Within r²SCAN, NiInTiSe<sub>3</sub> (space group P2<sub>1</sub>/m) is found to have a number of electrons in occupied 3d states per Ni atom of 8.8, an occupied Ni 3d band centre relative to E<sub>F</sub> of -1.79 eV, a number of electrons in occupied 5s states per In atom of 1.7, an occupied In 5s band centre relative to E<sub>F</sub> of -3.60 eV, a number of electrons in occupied 5p states per In atom of 1.1 and a number of electrons in occupied 3d states per Ti atom of 2.8.
Zr<sub>2</sub>PdGe<sub>2</sub> (space group C2/m) was studied in r²SCAN, where its V<sub>zz</sub>(Pd) equals -2.75 ×10²¹ V/m², its electric field gradient asymmetry η at the palladium nucleus equals 0.75, its magnitude of C<sub>Q</sub>(Pd) equals 43.8 MHz and its position of the highest-frequency peak in the palladium NQR spectrum equals 12.1 MHz.
boron oxide (space group P2<sub>1</sub>2<sub>1</sub>2<sub>1</sub>) was studied in r²SCAN shifted to the HSE06 gap, where its absorption threshold for vertical transitions at α = 1 μm⁻¹ equals 10.26 eV, its theoretical absorption onset energy minus bandgap equals 0.16 eV, its absorption threshold for vertical transitions at α = 10 μm⁻¹ equals 10.80 eV, its α at 589 nm (direct transitions only) equals 0.00 per μm and its ideal PCE at 0.5 μm absorber thickness (direct transitions only) equals 0.0 %.
Sr<sub>2</sub>Pd<sub>3</sub>In<sub>6</sub> (space group P-62m) was studied in r²SCAN, where its theoretical band-gap energy equals 0.00 eV.
Within r²SCAN, Ce<sub>2</sub>Pd<sub>2</sub>Cd (space group P4/mbm) is found to have a Ce 5d PDOS at E<sub>F</sub> (states/eV/Ce atom) of 0.88, a Ce 4f PDOS at E<sub>F</sub> (states/eV/Ce atom) of 0.74, a Pd 4d PDOS at E<sub>F</sub> (states/eV/Pd atom) of 0.094 and a Cd 4d PDOS at E<sub>F</sub> (states/eV/Cd atom) of 0.008.
CdMnAl<sub>4</sub>Se<sub>8</sub> (space group P-4) was studied in r²SCAN+rVV10, where its theoretical band-gap energy equals 2.53 eV.
Within r²SCAN, Fe<sub>2</sub>Ni<sub>9</sub>Ga (space group P4/mmm) is found to have a net magnetization of 1.04 T and a spin polarisation at the Fermi level of -45 %.
Te<sub>6</sub>O<sub>11</sub>Br<sub>2</sub> (space group Cmcm) was studied in r²SCAN, where its E<sub>g</sub> (r2SCAN, no SOC) equals 3.09 eV.
Within r²SCAN shifted to the HSE06 gap, BaCaGa<sub>4</sub>O<sub>8</sub> (space group Imm2) is found to have a refractive index n<sub>a</sub> at 589 nm of 1.78, a refractive index n<sub>b</sub> at 589 nm of 1.81 and a refractive index n<sub>c</sub> at 589 nm of 1.81.
SrCu<sub>2</sub>Ge<sub>2</sub> (space group P4/nmm) was studied in r²SCAN, where its unscreened plasma energy of the conduction electrons equals 5.73 eV, its minimum Drude plasma frequency over polarization directions equals 4.56 eV, its lowest plasmon energy equals 13.61 eV, its −Re(ε)/Im(ε) at a wavelength of 633 nm equals 1.1, its percentage of solar radiation absorbed by an opaque slab equals 34 % and its daylight transmittance of a 10 nm film equals 50 %.
Ni<sub>4</sub>Pd<sub>2</sub>Pt<sub>3</sub> (space group C2/m) was studied in r²SCAN, where its magnetization M equals 0.58 Bohr magnetons per atom.
Within HSE06, UTa<sub>3</sub>O<sub>10</sub> (space group Fddd) is found to have a theoretical minimum direct energy gap of 3.26 eV.